{"formula": "tetragonal Sr₂Pt₄Ga₃Bi", "sg": "P-4m2", "xc": "r²SCAN", "unscreened plasma frequency [eV]": 4.08, "rms electron group velocity at EF [×10⁵ m/s]": 5.95, "resistivity–mean free path product (ρλ) [×10⁻¹⁶ Ω m²]": 18.3, "minimum unscreened plasma frequency [eV]": 2.14, "maximum plasma frequency [eV]": 4.76, "ρ × λ (best axis) [×10⁻¹⁶ Ω m²]": 13.6}
{"formula": "monoclinic Y₂Sc", "sg": "C2/m", "xc": "r²SCAN", "magnetic moment [Bohr magnetons per atom]": 0.00}